Q: What does r²SCAN+rVV10 give for an isolated slab with 6 metal-atom layers built from bulk ferroelectric Pca21 ZrO2 in the (001) orientation (polar axis c, at -3% biaxial strain, with 1 × (OH⁻ added on the positive face and H⁺ added on the negative face) per 25 Å² cell) (remark: not checked against measurements)?
A: The surface energy per unit area (mean of both faces, relative to the equally strained crystal and free H2O at 0 K) is 1.42 J/m2, the energy relative to the bulk monoclinic (P21/c) phase without strain and free H2O at 0 K is 499.1 meV per cation and the energy of the equally strained parent crystal relative to the unstrained bulk monoclinic (P21/c) phase is 128.3 meV per cation.

Task: estimate the HSE06 on r²SCAN+rVV10 geometries result for a free-standing (001) slab of monoclinic (P21/c) HfO2 with 6 cation layers (with 2 × (O replaced by 2 F) on each face per 26 Å² cell) (remark: not checked against measurements).
Answer: surface energy per unit area (mean of both faces, relative to the crystal and free HF and H2O at 0 K) -0.96 J/m2, E_rel w.r.t. bulk monoclinic P21/c, HF(g) and H2O(g) at 0 K -264.2 meV per cation, reaction energy relative to the bare film per O replaced by 2 F, consuming HF and releasing H2O (negative if favorable) -2.119 eV, abs. face-to-face vacuum-level offset 0.00 eV and ionization potential change ΔI compared with the bare slab (bulk valence band top to vacuum level, both faces averaged) 1.84 eV